{"formula": "Na2SiO2(OH)2·4H2O", "sg": "P-1, No. 2", "case": "valence-band holes", "xc": "r²SCAN with spin–orbit coupling", "remark": "The holes are so heavy that they may hop rather than move in bands, which the calculation assumes", "S (300 K, doping 1e+18 cm⁻³) [μV/K]": 783, "S (300 K, doping 1e+19 cm⁻³) [μV/K]": 585, "S (300 K, doping 1e+20 cm⁻³) [μV/K]": 386, "S (300 K, doping 1e+21 cm⁻³) [μV/K]": 185}
{"formula": "Ba6Hf5S16", "sg": "I4/mmm, No. 139", "case": "valence-band holes", "xc": "HSE06 with spin–orbit coupling", "S (300 K, doping 1e+18 cm⁻³) [μV/K]": 609, "S (300 K, doping 1e+19 cm⁻³) [μV/K]": 414, "S (300 K, doping 1e+20 cm⁻³) [μV/K]": 240, "S (300 K, doping 1e+21 cm⁻³) [μV/K]": 70}
{"formula": "Pt3Bi2S2", "sg": "I213, No. 199", "case": "valence-band holes", "xc": "r²SCAN with spin–orbit coupling", "remark": "The undoped crystal's own electrons and holes change the coefficient by 10 μV/K or more up to 10²¹ per cm³ at 300 K, up to 10²¹ at 600 K and up to 10²¹ at 900 K, and the second set's often at heavier doping and lower temperature too. Those values, of which some even have their sign reversed, hang on the overlap, and on giving electrons and holes the same relaxation time. r2SCAN can close a real gap", "S (300 K, doping 1e+18 cm⁻³) [μV/K]": -11, "S (300 K, doping 1e+19 cm⁻³) [μV/K]": -11, "S (300 K, doping 1e+20 cm⁻³) [μV/K]": -11, "S (300 K, doping 1e+21 cm⁻³) [μV/K]": -5}
{"formula": "In3HfF7", "sg": "Cm, No. 8", "case": "n-type carriers", "xc": "HSE06 with spin–orbit coupling", "S (300 K, doping 1e+18 cm⁻³) [μV/K]": -526, "S (300 K, doping 1e+19 cm⁻³) [μV/K]": -329, "S (300 K, doping 1e+20 cm⁻³) [μV/K]": -141, "S (300 K, doping 1e+21 cm⁻³) [μV/K]": -32}
{"formula": "Mg4CdSe5", "sg": "P3m1", "case": "holes", "xc": "r²SCAN with spin–orbit coupling", "S (300 K, doping 1e+18 cm⁻³) [μV/K]": 387, "S (300 K, doping 1e+19 cm⁻³) [μV/K]": 194, "S (300 K, doping 1e+20 cm⁻³) [μV/K]": 82, "S (300 K, doping 1e+21 cm⁻³) [μV/K]": 27}
{"formula": "TiP2O6F2", "sg": "P-3m1, No. 164", "case": "n-type carriers", "xc": "HSE06 with spin–orbit coupling", "S (300 K, doping 1e+18 cm⁻³) [μV/K]": -606, "S (300 K, doping 1e+19 cm⁻³) [μV/K]": -408, "S (300 K, doping 1e+20 cm⁻³) [μV/K]": -215, "S (300 K, doping 1e+21 cm⁻³) [μV/K]": -63}
{"formula": "Na2TiO3", "sg": "C2/c", "case": "electrons", "xc": "r²SCAN with spin–orbit coupling", "S (300 K, doping 1e+18 cm⁻³) [μV/K]": -671, "S (300 K, doping 1e+19 cm⁻³) [μV/K]": -473, "S (300 K, doping 1e+20 cm⁻³) [μV/K]": -279, "S (300 K, doping 1e+21 cm⁻³) [μV/K]": -114}
{"formula": "Na3AgS2", "sg": "Ibam, No. 72", "case": "n-type carriers", "xc": "HSE06 with spin–orbit coupling", "S (300 K, doping 1e+18 cm⁻³) [μV/K]": -374, "S (300 K, doping 1e+19 cm⁻³) [μV/K]": -186, "S (300 K, doping 1e+20 cm⁻³) [μV/K]": -56}
{"formula": "strontium tetraborate", "sg": "Pmn21, No. 31", "case": "valence-band holes", "xc": "HSE06 with spin–orbit coupling", "S (300 K, doping 1e+18 cm⁻³) [μV/K]": 755, "S (300 K, doping 1e+19 cm⁻³) [μV/K]": 556, "S (300 K, doping 1e+20 cm⁻³) [μV/K]": 358, "S (300 K, doping 1e+21 cm⁻³) [μV/K]": 164}
{"formula": "Ga2Ti2O7", "sg": "P21/c, No. 14", "case": "valence-band holes", "xc": "r²SCAN with spin–orbit coupling", "S (300 K, doping 1e+18 cm⁻³) [μV/K]": 603, "S (300 K, doping 1e+19 cm⁻³) [μV/K]": 406, "S (300 K, doping 1e+20 cm⁻³) [μV/K]": 217, "S (300 K, doping 1e+21 cm⁻³) [μV/K]": 74}
{"formula": "CaMg5Bi4", "sg": "P-3m1, No. 164", "case": "valence-band holes", "xc": "r²SCAN with spin–orbit coupling", "remark": "The undoped crystal's own electrons and holes change the coefficient by 10 μV/K or more up to 10¹⁹ per cm³ at 300 K, up to 10²⁰ at 600 K and up to 10²⁰ at 900 K, and the second set's often at heavier doping and lower temperature too. Those values, of which some even have their sign reversed, hang on the gap, and on giving electrons and holes the same relaxation time. r2SCAN usually makes a gap too narrow. HSE06 gives these bands no gap", "S (300 K, doping 1e+18 cm⁻³) [μV/K]": -39, "S (300 K, doping 1e+19 cm⁻³) [μV/K]": 70, "S (300 K, doping 1e+20 cm⁻³) [μV/K]": 66}
{"formula": "Cu2Al2Te3Se", "sg": "C2, No. 5", "case": "valence-band holes", "xc": "HSE06 with spin–orbit coupling", "S (300 K, doping 1e+18 cm⁻³) [μV/K]": 437, "S (300 K, doping 1e+19 cm⁻³) [μV/K]": 254, "S (300 K, doping 1e+20 cm⁻³) [μV/K]": 115, "S (300 K, doping 1e+21 cm⁻³) [μV/K]": 42}
{"formula": "Tl2Sr(SeO4)2", "sg": "R-3m, No. 166", "case": "valence-band holes", "xc": "r²SCAN with spin–orbit coupling", "S (300 K, doping 1e+18 cm⁻³) [μV/K]": 790, "S (300 K, doping 1e+19 cm⁻³) [μV/K]": 591, "S (300 K, doping 1e+20 cm⁻³) [μV/K]": 393, "S (300 K, doping 1e+21 cm⁻³) [μV/K]": 201}
{"formula": "barium hexafluorohafnate", "sg": "Cmme, No. 67", "case": "valence-band holes", "xc": "HSE06 with spin–orbit coupling", "S (300 K, doping 1e+18 cm⁻³) [μV/K]": 673, "S (300 K, doping 1e+19 cm⁻³) [μV/K]": 476, "S (300 K, doping 1e+20 cm⁻³) [μV/K]": 284, "S (300 K, doping 1e+21 cm⁻³) [μV/K]": 123}
{"formula": "KSe3", "sg": "C2, No. 5", "case": "n-type carriers", "xc": "HSE06 with spin–orbit coupling", "S (300 K, doping 1e+18 cm⁻³) [μV/K]": -468, "S (300 K, doping 1e+19 cm⁻³) [μV/K]": -279, "S (300 K, doping 1e+20 cm⁻³) [μV/K]": -141, "S (300 K, doping 1e+21 cm⁻³) [μV/K]": -49}
{"formula": "BaSrS2", "sg": "R-3m, No. 166", "case": "valence-band holes", "xc": "HSE06 with spin–orbit coupling", "S (300 K, doping 1e+18 cm⁻³) [μV/K]": 553, "S (300 K, doping 1e+19 cm⁻³) [μV/K]": 358, "S (300 K, doping 1e+20 cm⁻³) [μV/K]": 180, "S (300 K, doping 1e+21 cm⁻³) [μV/K]": 78}
{"formula": "LiSrTa2O6(OH)", "sg": "Ama2, No. 40", "case": "n-type carriers", "xc": "r²SCAN with spin–orbit coupling", "S (300 K, doping 1e+18 cm⁻³) [μV/K]": -479, "S (300 K, doping 1e+19 cm⁻³) [μV/K]": -281, "S (300 K, doping 1e+20 cm⁻³) [μV/K]": -92, "S (300 K, doping 1e+21 cm⁻³) [μV/K]": -22}
{"formula": "rutile (titanium dioxide)", "case": "n-type carriers", "xc": "r²SCAN with spin–orbit coupling", "S (300 K, doping 1e+18 cm⁻³) [μV/K]": -710, "S (300 K, doping 1e+19 cm⁻³) [μV/K]": -513, "S (300 K, doping 1e+20 cm⁻³) [μV/K]": -324, "S (300 K, doping 1e+21 cm⁻³) [μV/K]": -154}
{"formula": "SrSbF5", "sg": "Pbcm, No. 57", "case": "n-type carriers", "xc": "HSE06 with spin–orbit coupling", "S (300 K, doping 1e+18 cm⁻³) [μV/K]": -484, "S (300 K, doping 1e+19 cm⁻³) [μV/K]": -293, "S (300 K, doping 1e+20 cm⁻³) [μV/K]": -144, "S (300 K, doping 1e+21 cm⁻³) [μV/K]": -50}
{"formula": "Zr3O3N2", "sg": "Cm, No. 8", "case": "valence-band holes", "xc": "r²SCAN with spin–orbit coupling", "S (300 K, doping 1e+18 cm⁻³) [μV/K]": 709, "S (300 K, doping 1e+19 cm⁻³) [μV/K]": 511, "S (300 K, doping 1e+20 cm⁻³) [μV/K]": 314, "S (300 K, doping 1e+21 cm⁻³) [μV/K]": 121}
{"formula": "Ba2CaIn2As4", "sg": "C2/m, No. 12", "case": "valence-band holes", "xc": "r²SCAN with spin–orbit coupling", "remark": "The undoped crystal's own electrons and holes change the coefficient by 10 μV/K or more up to 10¹⁹ per cm³ at 600 K and up to 10¹⁹ at 900 K, and the second set's often at heavier doping and lower temperature too. Those values, of which some even have their sign reversed, hang on the gap, and on giving electrons and holes the same relaxation time. r2SCAN usually makes a gap too narrow. HSE06 gives these bands a gap of 0.76 eV", "S (300 K, doping 1e+18 cm⁻³) [μV/K]": 569, "S (300 K, doping 1e+19 cm⁻³) [μV/K]": 372, "S (300 K, doping 1e+20 cm⁻³) [μV/K]": 185, "S (300 K, doping 1e+21 cm⁻³) [μV/K]": 42}
{"formula": "barium zinc fluoride", "sg": "Cmc21, No. 36", "case": "n-type carriers", "xc": "HSE06 with spin–orbit coupling", "S (300 K, doping 1e+18 cm⁻³) [μV/K]": -409, "S (300 K, doping 1e+19 cm⁻³) [μV/K]": -217, "S (300 K, doping 1e+20 cm⁻³) [μV/K]": -71}
{"formula": "SmAgPb", "sg": "P63mc, No. 186", "case": "n-type carriers", "xc": "r²SCAN with spin–orbit coupling", "remark": "The undoped crystal's own electrons and holes change the coefficient by 10 μV/K or more up to 10²¹ per cm³ at 300 K, up to 10²¹ at 600 K and up to 10²¹ at 900 K, and the second set's often at heavier doping and lower temperature too. Those values hang on the overlap, and on giving electrons and holes the same relaxation time. r2SCAN can close a real gap. In the DFT code and without spin-orbit coupling, HSE06 gives these bands no gap", "S (300 K, doping 1e+18 cm⁻³) [μV/K]": -19, "S (300 K, doping 1e+19 cm⁻³) [μV/K]": -19, "S (300 K, doping 1e+20 cm⁻³) [μV/K]": -19, "S (300 K, doping 1e+21 cm⁻³) [μV/K]": -20}
{"formula": "Mg3In2Se6", "sg": "R3, No. 146", "case": "n-type carriers", "xc": "HSE06 with spin–orbit coupling", "S (300 K, doping 1e+18 cm⁻³) [μV/K]": -290, "S (300 K, doping 1e+19 cm⁻³) [μV/K]": -118, "S (300 K, doping 1e+20 cm⁻³) [μV/K]": -32}